First-principles data

compound & functional & remark & result \\
\hline
the gas-phase reaction Sn(NMe2)3(OH) → Sn(NMe2)3 + OH & ωB97M(2)//PBE0-D3(BJ) & not checked against measurements & bond dissociation energy at 298 K (as an enthalpy) 368.5 kJ mol⁻¹ \\
gas-phase reaction ZnMe2(PH3) → ZnMe2 + PH3 & PBE0-D3(BJ) & not checked against measurements; a ligand is only loosely held & bond dissociation energy at 298 K (as an enthalpy) 8.9 kJ mol⁻¹; reaction entropy ΔSr (298 K, 1 bar) 93 J/(mol K) \\
the gas-phase reaction Zr(OMe)4(OMe2) → Zr(OMe)4 + Me2O & ωB97M(2)//PBE0-D3(BJ) & not checked against measurements & bond dissociation energy at 298 K (as an enthalpy) 45.0 kJ mol⁻¹ \\
gas-phase reaction BBr3(PH3) → BBr3 + PH3 & CCSD(T)//PBE0-D3(BJ) & - & bond dissociation energy at 298 K (as an enthalpy) 44.6 kJ mol⁻¹ \\